According to AM05, La3Zn2Sn2 (Immm) has a density of states within about 0.4 eV of the Fermi level of 0.875 states/eV per atom.
According to DFT (LDA), monoclinic RbSc₅Te₂Se₆ (Cm) (remark: doubtful: it includes the strain energy of another functional's geometry) has an energy of mixing from RbSc5Te8 and RbSc5Se8 in the C2/m structure of 15.84 meV/atom.
According to DFT-r2SCAN, monoclinic Ag₂Ga₂GeO₆ (C2/m) has an elastic Debye temperature of 358.5 K.
According to SOGGA, the (010) monoclinic Ca₂Ir₂InSn₃ surface (Cm) (10.8 Å thick film) has a density of states within about 0.2 eV of the Fermi level of 0.592 states/eV per atom.
At the DFT-HSE06 level, the Mn_Ge defect (site 2 of 2) in α-Ge₃N₄ (1/12 substitution) (remark: doubtful) shows a calculated widest gap near the Fermi level of 1.620 eV.
According to DFT-HSE06, the (11-20) surface of BaSbAsO6 (P312) (7.7 Å film) has an electron affinity of 3.7 eV.
At the OFR2 level, cubic FeMoO₄ (F4̄3m) shows a density of states within about 0.4 eV of the Fermi level of 0.367 states/eV per atom, a spin polarisation near the Fermi level of -100 % and a largest spin moment on one atom of 3.506 μB.
At the rSCAN level, rhombohedral LaFeAl₂O₆ (R3) (remark: not the ground state) shows a largest spin moment on one atom of 4.063 μB.